Crystal & Space group & System & Functional & Remark & Result \\
\hline
Zr2MoRh & P4/mmm, no. 123 & neutral Rh vacancy (V(Rh)), 32 atoms per supercell, pure elements as reference & PBEsol & - & formation energy E$_{f}$ 2.35 eV \\
Sn$_{4}$Ca$_{4}$Sr$_{3}$Ba & Pm & - & PET-MAD-S 1.6 (machine-learned potential) & - & isotropic shear modulus μ (Hill approximation) 18.39 GPa; Young's modulus (Voigt–Reuss–Hill average) 45.88 GPa; largest normal-mode wavenumber at the simulation cell's Brillouin-zone center 184.7 cm⁻¹; BaCaSn–SrCaSn mixing energy (Pnma endmembers as reference) 2.820 meV per atom; Poisson's ratio from the Hill-averaged bulk and shear moduli 0.247; polycrystalline longitudinal elastic wave velocity v$_{l}$ 3.701 km s⁻¹ \\
In$_{2}$SiO$_{5}$ & P-1 & - & DD-r2SCANH & - & theoretical maximum gap around the Fermi energy 5.609 eV; theoretical energy gap between occupied and unoccupied states 5.609 eV \\
CuAu$_{4}$ & I4/m & - & PBEsol & without LO-TO splitting & top zone-centre optical mode 154 cm⁻¹ \\
CrMo$_{2}$VN$_{4}$ & P3m1 & - & PBEsol & - & volume 9.0 Å^3/atom \\
RuSrP & P4/nmm & (100) facet, 10.0 Å film & r2SCAN & - & density of electronic states g(E) within roughly 0.2 eV on either side of the Fermi level 0.698 states/eV per atom \\
MoW$_{3}$Nb$_{3}$ & Cm & neutral tungsten vacancy (site 1 of 3), 28-atom cell & HISS & - & density of electronic states g(E) within roughly 0.4 eV on either side of the Fermi level 0.569 states/eV per atom \\
WNb & Cmmm & (010) facet, 9.1 Å film & r2SCAN+rVV10 & - & theoretical VBM–CBM gap 0.00 eV \\